[MS0] half-Heusler DyPtSb: volume = 23.3 Å³/atom
[LDA] BaMnAl3 (Pm-3m), Ca substituting for Ba, 1 in 8: density of states within about 0.4 eV of the Fermi level = 0.428 states/eV per atom
[HSE12s] cubic ScPtNiSn (F-43m), Zr substituting for Sc, 1 out of 8: density of states within about 0.4 eV of the Fermi level = 0.374 states/eV per atom
[SevenNet-l3i5 (machine-learned potential)] tetragonal Y2Au2Bi (P4/mbm), (100) face, 3.9 Å thick: surface energy = 0.75 J/m2
[r2SCAN] tetragonal MgY2ScC (P4/mmm), neutral vacancy on the C sublattice, 30-atom cell, chemical potentials of the pure elements: formation energy = 1.24 eV
[HISS] orthorhombic LaTiO3, (100) face, 11.2 Å thick: calculated band gap = 0.00 eV; vs expt.: bulk LaTiO3 (orthorhombic perovskite, Pbnm, Pnma): band gap = 0.2 eV
[PBEsol] ZrTaRu (I4mm), (110) surface, 11.3 Å film: work function = 4.10 eV
[vdW-DF-cx] hexagonal Mg3Ir2CuIn3 (P-62m) (remark: doubtful): density of states within about 0.2 eV of the Fermi level = 0.436 states/eV per atom